[r2SCAN ΔSCF on r2SCAN+rVV10 geometries] clean Ir(111), O atom (in C10H9Co2O4; bonded to C; O-C 1.17 Å; one of 2 alike) of reacted dicobalt hexacarbonyl tert-butylacetylene (split into C10H9Co2O4 (on Ir), 2 × CO (on Ir) and H (on Ir)), θ = 0.63 nm⁻² (remark: not checked against measurements; other products may be lower): ΔEB(O 1s) + Φ(adsorbate-free surface), relative to gaseous Co2(CO)6(HC≡CtBu), O bonded to C = -3.02 eV, initial-state part of the O 1s shift (relative to O bonded to C in gaseous CCTBA, after adding the adsorbate-free surface's work function) = -0.48 eV, final-state (screening) part of the O 1s shift (relative to O bonded to C in gaseous CCTBA, after adding the adsorbate-free surface's work function) = -2.54 eV
[DD-PBE0 on HSE06 geometries] wurtzite aluminium nitride, vacancy on the Al sublattice next to Ge incorporated on the Al sublattice (VAl–GeAl), charge -1, spin 1/2, about Cs symmetry, nucleus: Al with 4 N at 1.89 to 1.91 Å, 2.79 Å from the atom with the most spin (remark: the isotropic part lacks core polarization): ²⁷Al Fermi contact coupling A_iso = 2.85 MHz, b(²⁷Al) = (A∥ − A_iso)/2 = 0.37 MHz
[r2SCAN+rVV10] clean Rh(111), band of the antisymmetric N-C stretch of CH3 bonded to N (mixed with the rock of CH3 bonded to N; the higher in wavenumber of 2 such; one mode per cell) at the reacting site before the step NMe2* + H* → HNMe2 (earlier: HNMe2 dissociates at a bond to H), cell covering 1.0 square nanometres: average length of the stretching bonds = 1.466 angstrom, k∥ (Cartesian, interatomic, along the bond) = 17.9 eV/Å², proportion of the band due to the named motion = 48 %
[RPBE on r2SCAN geometries] MoC (P-6m2), K migration by the vacancy mechanism, on Mo's site, paired with a vacancy of Mo (remark: the same calculation in r2SCAN missed its lab check): activation energy of diffusion at a fixed vacancy concentration = 1.31 eV
[r²SCAN] a-Ga-Zn-O (cation ratio Ga:Zn = 1:5), O atom (neighbours Zn at 1.97 Å (which has 3 O), Zn at 1.98 Å (4 O), Zn at 1.98 Å (3 O), Zn at 1.98 Å (4 O); 2.65 Å from the defect) at an O vacancy (charge 0; the missing O was bonded to 4 Zn; nearest metals Zn at 1.5 Å, Zn at 1.8 Å, Zn at 1.9 Å, Zn at 2.5 Å and Zn at 3.3 Å) (remark: not checked against measurements; a learned potential made the glass; with the core hole its sign may differ): initial-state ΔBE(O 1s) vs. the O mean in the defect-free film = 0.03 eV, O 1s binding energy shift in the initial-state approximation, relative to the same atom without the defect = 0.33 eV
[ωB97X-D3(BJ)] the gas-phase ligand exchange InH(CH3)2 + SiH4 → InH2(CH3) + SiH3CH3: r(In–H) for the bond formed in the first product = 1.73 angstrom, MBO(In–H) for the new bond in the first product = 0.94, Hirshfeld charge q(In) in the first product = 0.50 e, length of the newly formed Si–C bond in the second product = 1.87 angstrom, Mayer bond order (MBO) of the newly formed Si–C bond in the second product = 1.10, Hirshfeld charge at the Si center of the second product = 0.31 e
[r²SCAN] amorphous Ga-Zn oxide (Ga:Zn = 1:2), Zn atom (with a share of the trapped electrons; neighbours O at 1.96, 2.03 and 2.06 Å; nearest metal Zn at 2.40 Å; 1.92 Å from the defect) at an O vacancy holding one H (charge -1; as H on metal; the missing O was bonded to 1 Ga and 3 Zn; nearest metals Zn at 1.8 Å, Zn at 1.9 Å, Zn at 1.9 Å, Ga at 2.3 Å and Zn at 3.2 Å) (remark: a learned potential made the glass; metals trap two of the electrons, and in HSE06 such forms are almost never as stable as charge +1): s-electron gain inside the atomic sphere vs. the same atom with no defect = 0.09
[PBEsol] hydroxylated α-cristobalite SiO2(101) (single silanols, 4.9 OH/nm²), band of the rock of CH3 bonded to Si (mixed with the antisymmetric Si-C stretch of CH3 bonded to Si; motion of the slab's own bonds; the 3rd highest in wavenumber of 3 such; 2 modes per cell) at the reacting site before the step O-SiMe3* + SiH2(NEt2)2 → O-SiH2(NEt2)* + SiMe3(NEt2) (earlier: SiMe3(NMe2) binds at O-H and loses NMe2 as HNMe2), cell covering 1.6 square nanometres (remark: such values missed their lab check in r2SCAN+rVV10; less sure, as it couples to atoms that were held): intensity-weighted centroid of the harmonic frequencies = 641 cm⁻¹
[LAK on r2SCAN geometries] a-InGaZnO (In:Ga:Zn = 2:1:3), Ga atom (bonded to 5 O; 3.26 Å from the defect) at two interstitial H from a split H2 (charge 0; as one H on metal and a hydroxyl; the metals nearest to either H are Zn at 1.7 Å, Zn at 1.8 Å, Zn at 2.2 Å, In at 2.6 Å and In at 2.8 Å) (remark: such values missed their lab check; a learned potential made the glass): C_Q (e²qQ/h) of ⁷¹Ga = -10.0 MHz
[TASK on r2SCAN geometries] InGaZnO4:La (R3m, 11.1% substitution on the Zn site, [La] = 1.4×10²¹ cm⁻³), ordered uncharged dopants in a crystal with separate gallium and zinc layers, r2SCAN-optimized lattice of the undoped material, spin-orbit effects ignored (remark: the same calculation in HSE06 missed its lab check): calculated host band gap change from the same number of free electrons alone (jellium countercharge, no dopant atoms) = -0.034 eV, absorption-edge blueshift for the pristine host with as many added electrons and a uniform compensating background = 1.243 eV, optical effective mass of the undoped host with the same number of electrons added in a jellium background = 0.473 m_0, bare plasma energy of the jellium-doped host at the same electron density = 1.99 eV
[r2SCAN with semicore states] a-In-Zn-O (cation ratio In:Zn = 1:5), O atom (bonded to 4 Zn at 1.86 to 2.03 Å), defect-free quenched configuration #4 (remark: such values missed their lab check; a learned potential made the glass): oxygen-17 quadrupolar coupling C_Q = -2.71 MHz
[PBEsol] hydroxylated m-HfO2(001) with 7.6 bridging OH/nm², band of the O-H stretch of OH bonded to two Hf (2 modes per cell) at the reacting site after the step O-H* + O-HfCl3* → (O)2HfCl2* + HCl (earlier: HfCl4 binds at O-H and loses Cl as HCl; one surface proton had also moved), cell covering 1.1 square nanometres (remark: not checked against measurements; the product may have lower forms): integrated IR absorption intensity per cell, polarised along the surface normal = 15 km/mol
[RPBE] N diffusion along the Σ7 (321)[-111] symmetric tilt grain boundary in bcc Ta (remark: the same calculation in r2SCAN missed its lab check): segregation energy, E_seg, with respect to the most stable bulk site in Ta (negative for attraction) = -0.32 eV
[PBEsol] Σ3 [1-10](112) symmetric tilt grain boundary in NiAl of CsCl type, doped with O on an interstitial site, 1 solute atom per 0.80 nm² (remark: not checked against measurements): Rice-Wang change in work of separation per solute atom, solute left in its as-cleaved position (negative if embrittling) = -1.85 eV
[rev-vdW-DF2] Mo(PhMe)2 adsorbed on Mo(110) precovered with 9.1 NH per nm², 1.75 nm² cell (remark: this method missed its lab check on clean surfaces; the layer has a lower arrangement that the search missed): energy of adsorption (negative = exothermic) = -0.88 eV, weakening of adsorption relative to the clean surface (positive if weaker) = 1.18 eV
[r²SCAN] N in place of O with additional H near the interface of amorphous SiO2 atop amorphous InGaZnO4 in model 2, 1.5 Å from interface 1 on the amorphous InGaZnO4 side (remark: one site in one model; the defect moves or rebonds away from this site; an unsure charge correction; not checked against measurements): energy released on binding a free H atom, with the Fermi level at mid-gap of amorphous InGaZnO4 = 3.78 eV
[HSE06] h-boron nitride, Si incorporated on the B sublattice (SiB), at the measured lattice, charge 0, spin 1/2, about C3v symmetry, nucleus: N with 2 B at 1.43 Å and 1 Si at 1.69 Å, 1.69 Å from the atom with the most spin, mean of 3 alike: ¹⁴N HFC principal value Aii (lowest in magnitude) = 15.8 MHz, principal component of A(¹⁴N) with the second-largest magnitude = 16.1 MHz, A(¹⁴N) principal value (largest in magnitude) = 26.4 MHz, core contribution to A_iso(¹⁴N) = -2.95 MHz
[transition-state theory on r2SCAN+rVV10 with PBEsol's prefactor] stepped Nb(110) surface with a single Ta adatom at a close-packed step (remark: this method missed its lab check on barriers; the slab's magnetism may be an artefact): hopping rate per path along the step edge, at its foot, at 25 °C = 41000 s⁻¹, hopping rate per path along the step edge, at its foot, at 100 °C = 1.4e+06 s⁻¹, hopping rate per path along the step edge, at its foot, at 250 °C = 7.8e+07 s⁻¹, hopping rate per path along the step edge, at its foot, at 400 °C = 7.2e+08 s⁻¹
[harmonic transition-state theory on RPBE//rev-vdW-DF2] the reaction MoF6* → MoF5* + F* on Si-terminated Mo3Si(110) precovered with 14.8 H per nm², 1.35 nm² cell (remark: any barrier to entering the layer is left out; may be too fast, as any rise to the separated fragments isn't counted): log10 of the reactive sticking coefficient at 300 °C, neglecting site blocking by the layer = 0.0
[DD-PBE0 on HSE06 geometries] monoclinic zirconium oxide, Y incorporated on the Zr sublattice next to Al incorporated on the Zr sublattice (YZr–AlZr), charge -1, spin 1/2, about C1 symmetry, nucleus: Y with 7 O at 2.16 to 2.57 Å, part of the defect, 2.57 Å from the atom with the most spin (remark: this charge is never the stable one): spin-up minus spin-down electron count in the atom's Voronoi cell = 0.008 electrons
[r2SCAN ΔSCF on r2SCAN+rVV10 geometries] bare NiSi(010), in the setting Pnma, whose b is the shortest axis, C atom (bonded to H and 2 C; one of 2 alike) of intact adsorbed Pt(MeCp)Me3, coverage 0.89 per nm² (remark: not checked against measurements; the thin slab distorts; the surface is metastable, as it has a lower form; partly dissociated, with a bond stretched by over 18%; at best metastable, as a reacted form is lower): core-level C 1s binding-energy shift (relative to C bonded to H, 2 C and Pt in gaseous Pt(MeCp)Me3, C-C 1.43 Å, C-Pt 2.33 Å, after adding the adsorbate-free surface's work function) = -1.31 eV, initial-state part of the C 1s shift (relative to C bonded to H, 2 C and Pt in gaseous Pt(MeCp)Me3, C-C 1.43 Å, C-Pt 2.33 Å, after adding the adsorbate-free surface's work function) = 0.79 eV, final-state (screening) part of the C 1s shift (relative to C bonded to H, 2 C and Pt in gaseous Pt(MeCp)Me3, C-C 1.43 Å, C-Pt 2.33 Å, after adding the adsorbate-free surface's work function) = -2.10 eV
[PBEsol on rescaled r2SCAN geometries] nickel disilicide (Fm-3m, cubic), hydrogen trapped by the silicon vacancy, H neighboring 1 Ni and 1 Si, vacancy creation included, reference states: H2(g) for added H, elemental silicon for removed Si (remark: not checked against measurements): solution energy E_sol excluding zero-point energy = 1.06 eV, ZPE-corrected solution energy (ZPE from r2SCAN) = 1.12 eV
[rev-vdW-DF2] HI adsorbed on the Ru(0001) surface precovered with 5.9 × 10^14 Cl atoms/cm², 1.02 nm² of surface per periodic cell: shortest interfacial I–Ru bond, adsorbate I to surface Ru = 2.71 angstrom, I–H bond length in the adsorbate = 1.67 angstrom
[HSE06] interstitial oxygen near the interface between amorphous Al2O3 and bixbyite In2O3(001), 0.4 Å from interface 2 in a-Al2O3, coordinated by 2 Al and 1 In in the +2 charge state and by 4 Al in the -2 charge state (remark: one site in one model; the defect moves or rebonds away from this site; its depth differs with its charge; this method missed its lab check): effective Hubbard correlation energy U of the defect at charge 0 = 1.49 eV, effective Hubbard correlation energy U of the defect at charge -1 = -0.23 eV